optB88-vdW//rev-vdW-DF2 predicts that the decomposition of adsorbed cyclo[CH(O)CH$_2$CH$_2$CHCHCH] to adsorbed 1,3-cyclohexadiene and adsorbed O on Mo(110) (chd: 1,3-cyclohexadiene) (remark: not checked against measurements) has a reaction energy relative to isolated adsorbed species, without coadsorbate interactions of -1.32 eV.
optB88-vdW//rev-vdW-DF2 gives on Ru(0001), the step BH$_2$OC(CH$_3$)(CHC(CH$_3$)(O))(a) → acac(a) + BH$_2$(a) (acac: acetylacetonate) (remark: not checked against measurements) a reaction energy relative to isolated adsorbed species, without coadsorbate interactions of 0.43 eV.